Computed values

- famatinite In0.25Ga0.75As, (211) surface: DFT (r2SCAN) surface energy γ 0.79 J m-2
- Nb6InSb (niobium indium antimonide) (Pm-3, cubic), (111) surface: DFT-PBEsol surface energy γ 2.19 J m-2
- Sr6Mg23Cd (Fm-3m), (210) surface: DFT (r2SCAN) (remark: perhaps lowered by a distortion) surface energy γ 0.69 J m-2
- ordered Sn0.5Ge0.5S (P21/m, monoclinic), (011) surface: r2SCAN+rVV10 surface energy γ 0.38 J m-2
- BaPbLa2Ga2O8 (P21, monoclinic), (10-1) surface: DFT (r2SCAN) surface energy γ 0.95 J m-2
- Cr4C3N (P-6m2, hexagonal), (10-10) surface, no spin: DFT (r2SCAN) surface energy γ 3.45 J m-2
- LaNdRhIrO6 (P21, monoclinic), (111) surface: DFT (r2SCAN) (remark: may be polar) surface energy γ 1.76 J m-2
- LaRhPdSn2 intermetallic (P21/m, monoclinic), (11-2) surface: DFT (r2SCAN) surface energy γ 1.10 J m-2
- ZrSi2-type HfSi2, (021) surface: DFT (r2SCAN) surface energy γ 1.40 J m-2
- IrAlSi6 (iridium aluminum silicide) (R-3m, rhombohedral), (01-18) surface: DFT (r2SCAN) surface energy γ 1.38 J m-2
- MgPdSn (F-43m), (111) surface: DFT (r2SCAN) surface energy γ 0.93 J m-2
- TiNbS4 (titanium niobium sulfide) (P63/mmc, hexagonal), (0001) surface: r2SCAN+rVV10 surface energy γ 0.19 J m-2
- Ba10Au5Al (Fmm2), (100) surface: DFT (r2SCAN) surface energy γ 0.39 J m-2
- Y4Tc6RuRh (P-3m1), (10-10) surface: DFT (r2SCAN) surface energy γ 1.93 J m-2
- In7Si2O8 (Fm-3m), (210) surface: DFT-PBEsol (remark: perhaps lowered by a distortion) surface energy γ 0.20 J m-2
- C40 TaSi2, (22-43) surface: r2SCAN+rVV10 surface energy γ 2.50 J m-2
- TlInS2 (R-3m), (0001) surface, another cut: DFT (r2SCAN) (remark: may be polar) surface energy γ 0.63 J m-2
- CaCu3Co4O12 (calcium copper cobalt oxide) (Im-3, cubic), (310) surface: DFT (r2SCAN) surface energy γ 1.39 J m-2
- ordered In0.5Ga0.5Te (R3m, rhombohedral), (0001) surface: DFT (r2SCAN) surface energy γ 0.03 J m-2
- BaLaY3Si3O13 (P-1, triclinic), (001) surface: DFT (r2SCAN) surface energy γ 0.71 J m-2
- CsSrAsSe4 (P21, monoclinic), (001) surface: r2SCAN+rVV10 surface energy γ 0.21 J m-2
- NF3 (Pnma, orthorhombic), (121) surface: r2SCAN+rVV10 surface energy γ 0.09 J m-2
- Sc3B4S (P-6m2, hexagonal), (11-26) surface: DFT (r2SCAN) surface energy γ 1.89 J m-2
- Sb4As3Se (Pm), (110) surface: r2SCAN+rVV10 surface energy γ 0.36 J m-2
- Ti10Ta5C12 (P31m), (2-1-13) surface: DFT (r2SCAN) surface energy γ 2.10 J m-2
- MgB2C2 (Cmce, orthorhombic), (001) surface: DFT (r2SCAN) surface energy γ 1.65 J m-2
- ScZr4N4 (I4/m), (001) surface: DFT (r2SCAN) surface energy γ 1.54 J m-2
- NaCdSb (sodium cadmium antimonide) (Pbca, orthorhombic), (011) surface: DFT (r2SCAN) surface energy γ 0.43 J m-2
- PbSiF6 (P2/c), (110) surface: r2SCAN+rVV10 surface energy γ 0.48 J m-2
- Ge2SeS (R3m), (0001) surface: DFT (r2SCAN) surface energy γ 0.05 J m-2
- KYHf3CN4 (R3m), (11-20) surface: DFT (r2SCAN) surface energy γ 2.19 J m-2
- Tl3AsS3 (P213, cubic), (221) surface: r2SCAN+rVV10 surface energy γ 0.36 J m-2